RbAgHfF$_6$ (space group P$\bar{3}$1c, #163)
functional: r2SCAN meta-GGA
electron effective mass for density of states calculations: 0.70 mₑ
effective conduction band density of states (300 K): 1.5e+19 per cm³
ΔE to next CB: 0.56 eV
m$_{dh}$*: 43 mₑ
valence-band effective DOS at 300 K: 7.2e+21 per cm³
energy separation between the two highest valence bands: 0.00 eV

Nb$_2$SbO$_7$F (space group Cmmm, #65)
functional: r2SCAN meta-GGA
electron effective mass for density of states calculations: 0.37 mₑ
effective conduction band density of states (300 K): 5.8e+18 per cm³
ΔE to next CB: 0.20 eV
effective mass of a hole (m*$_h$): 2.4 mₑ
m$_{dh}$*: 4.9 mₑ
valence-band effective DOS at 300 K: 2.7e+20 per cm³

BaVTeO$_6$ (space group P$\bar{3}$1c, #163)
functional: r2SCAN meta-GGA
electron effective mass for density of states calculations: 18 mₑ
effective conduction band density of states (300 K): 2e+21 per cm³
ΔE to next CB (same spin): 0.00 eV
effective mass of a hole (m*$_h$): 6.6 mₑ
m$_{dh}$*: 9.2 mₑ
valence-band effective DOS at 300 K: 7e+20 per cm³

C10H22Cl6Ga2Se2 (space group P-1)
functional: r2SCAN+rVV10
electron effective mass for density of states calculations: 2.0 mₑ
effective conduction band density of states (300 K): 6.9e+19 per cm³
ΔE to next CB: 0.10 eV
effective mass of a hole (m*$_h$): 3.8 mₑ
m$_{dh}$*: 5.0 mₑ
valence-band effective DOS at 300 K: 2.8e+20 per cm³

CuGa4AlTe8 (space group P-42m)
functional: r2SCAN+rVV10
electron effective mass for density of states calculations: 0.35 mₑ
effective conduction band density of states (300 K): 5.1e+18 per cm³
ΔE to next CB: 0.00 eV
effective mass of a hole (m*$_h$): 0.69 mₑ
m$_{dh}$*: 4.1 mₑ
valence-band effective DOS at 300 K: 2.1e+20 per cm³

NbPCl$_{10}$ (space group P$\bar{1}$, #2)
functional: r2SCAN+rVV10
electron effective mass for density of states calculations: 3.5 mₑ
effective conduction band density of states (300 K): 1.6e+20 per cm³
ΔE to next CB: 0.00 eV
effective mass of a hole (m*$_h$): 5.2 mₑ
m$_{dh}$*: 5.7 mₑ
valence-band effective DOS at 300 K: 3.4e+20 per cm³

indium(III) formate (space group P6$_3$, #173)
functional: r2SCAN+rVV10
electron effective mass for density of states calculations: 10 mₑ
effective conduction band density of states (300 K): 8.4e+20 per cm³
ΔE to next CB: 0.00 eV
effective mass of a hole (m*$_h$): 11 mₑ
m$_{dh}$*: 6.7 mₑ
valence-band effective DOS at 300 K: 4.4e+20 per cm³

C16H20O3 (space group P-1)
functional: r2SCAN+rVV10
electron effective mass for density of states calculations: 6.5 mₑ
effective conduction band density of states (300 K): 4.2e+20 per cm³
ΔE to next CB: 0.28 eV
effective mass of a hole (m*$_h$): 4.7 mₑ
m$_{dh}$*: 4.0 mₑ
valence-band effective DOS at 300 K: 2e+20 per cm³

La2O2Te (space group I4/mmm)
functional: r2SCAN meta-GGA
electron effective mass for density of states calculations: 4.0 mₑ
effective conduction band density of states (300 K): 2e+20 per cm³
ΔE to next CB: 0.11 eV
effective mass of a hole (m*$_h$): 0.58 mₑ
m$_{dh}$*: 3.3 mₑ
valence-band effective DOS at 300 K: 1.5e+20 per cm³

BaTaN$_2$ (space group Cmce, #64)
functional: r2SCAN meta-GGA
electron effective mass for density of states calculations: 1.7 mₑ
effective conduction band density of states (300 K): 5.3e+19 per cm³
ΔE to next CB: 0.71 eV
effective mass of a hole (m*$_h$): 0.59 mₑ
m$_{dh}$*: 1.1 mₑ
valence-band effective DOS at 300 K: 3e+19 per cm³

C$_4$H$_{20}$MnN$_2$O$_{10}$S$_2$ (space group P$\bar{1}$, #2)
functional: r2SCAN+U+rVV10
electron effective mass for density of states calculations: 2.0 mₑ
effective conduction band density of states (300 K): 7.3e+19 per cm³
ΔE to next CB (same spin): 0.04 eV
m$_{dh}$*: 15 mₑ
valence-band effective DOS at 300 K: 1.5e+21 per cm³
VB1–VB2 splitting in the spin channel of the VBM: 0.06 eV

SrLaCuGaO$_5$ (space group Cm, #8)
functional: r2SCAN meta-GGA
electron effective mass for density of states calculations: 2.7 mₑ
effective conduction band density of states (300 K): 1.1e+20 per cm³
ΔE to next CB (same spin): 2.82 eV
effective mass of a hole (m*$_h$): 0.60 mₑ
m$_{dh}$*: 1.7 mₑ
valence-band effective DOS at 300 K: 5.6e+19 per cm³

AgIn$_2$Po$_3$I (space group Cm, #8)
functional: r2SCAN+rVV10
electron effective mass for density of states calculations: 0.11 mₑ
effective conduction band density of states (300 K): 9.4e+17 per cm³
ΔE to next CB: 0.65 eV
effective mass of a hole (m*$_h$): 0.45 mₑ
m$_{dh}$*: 1.4 mₑ
valence-band effective DOS at 300 K: 4.2e+19 per cm³

lithium ruthenate (space group C2/c, #15)
functional: r2SCAN meta-GGA
electron effective mass for density of states calculations: 3.5 mₑ
effective conduction band density of states (300 K): 1.6e+20 per cm³
ΔE to next CB (same spin): 0.15 eV
effective mass of a hole (m*$_h$): 1.2 mₑ
m$_{dh}$*: 1.8 mₑ
valence-band effective DOS at 300 K: 6e+19 per cm³

SrNbO2N (space group Ima2)
functional: r2SCAN meta-GGA
electron effective mass for density of states calculations: 0.61 mₑ
effective conduction band density of states (300 K): 1.2e+19 per cm³
ΔE to next CB: 0.41 eV
effective mass of a hole (m*$_h$): 1.4 mₑ
m$_{dh}$*: 4.7 mₑ
valence-band effective DOS at 300 K: 2.6e+20 per cm³

Y5AgSe8 (space group F-43m)
functional: r2SCAN+rVV10
electron effective mass for density of states calculations: 1.1 mₑ
effective conduction band density of states (300 K): 2.7e+19 per cm³
ΔE to next CB: 0.00 eV
effective mass of a hole (m*$_h$): 1.6 mₑ
m$_{dh}$*: 4.5 mₑ
valence-band effective DOS at 300 K: 2.4e+20 per cm³